Crystal & Symmetry & System & Method & Remark & Result \\
\hline
Sc2HfNiCu2Al3 & Amm2 & - & r2SCAN meta-GGA & - & density of states within about 0.2 eV of the Fermi energy 0.448 states/eV per atom \\
Zr-Ga compound Zr5Ga3 & I4/mcm & (101) facet, 9.5 Å slab & r2SCAN meta-GGA & - & density of states within about 0.2 eV of the Fermi energy 1.076 states/eV per atom \\
Nb4SbSe8 (001) & F-43m & 15.8 Å slab & GGA-PBEsol & - & density of states within about 0.2 eV of the Fermi energy 0.515 states/eV per atom \\
ScZr2Au6 & C2/m & (010) surface, 23.0 Å film & vdW-DF3-opt2 & - & density of states within about 0.2 eV of the Fermi energy 0.490 states/eV per atom \\
Au-Ag compound Au4Ag & C2/m & (110) facet, 3.4 Å slab & GGA-PBEsol & doubtful & density of states within about 0.2 eV of the Fermi energy 0.375 states/eV per atom \\
V-Mo compound VMo4 & C2/m & (001) facet, 10.7 Å slab & rMGGAC & - & density of states within about 0.2 eV of the Fermi energy 0.720 states/eV per atom \\
Ir-Pt-Pd compound IrPt4Pd3 & I4/mmm & (100) facet, 7.8 Å slab & HSE06 hybrid DFT & - & density of states within about 0.2 eV of the Fermi energy 1.088 states/eV per atom \\
SrCa2Au3 & P4/mmm & (110) surface, 5.1 Å film & HSE06 hybrid DFT & doubtful & density of states within about 0.2 eV of the Fermi energy 0.603 states/eV per atom \\
Ta-Cu-Al compound TaCu2Al & P4/mmm & (110) facet, 10.1 Å slab & WC & - & density of states within about 0.2 eV of the Fermi energy 0.618 states/eV per atom \\
Mn-Au compound MnAu3 & P6_3/mmc & - & HSE06 hybrid DFT & not the ground state & density of states within about 0.2 eV of the Fermi energy 0.278 states/eV per atom; electron spin polarization in an energy window around EF -11.36 %; maximum local spin moment 4.545 Bohr magnetons \\
Ti-Ru-Ga compound Ti4Ru5Ga & P4/mmm & (110) facet, 8.6 Å slab & HSE12s & - & density of states within about 0.2 eV of the Fermi energy 0.496 states/eV per atom \\
Pd5NiGeSi2 & Amm2 & - & GGA-PBEsol & - & density of states within about 0.2 eV of the Fermi energy 0.214 states/eV per atom; modulus of rigidity (Hill average) 49.90 GPa; Young's modulus (Voigt–Reuss–Hill average) 137.7 GPa; Poisson's ratio (Voigt–Reuss–Hill average) 0.380; isotropic aggregate VP 5.155 km/s; isotropic aggregate VS 2.270 km/s \\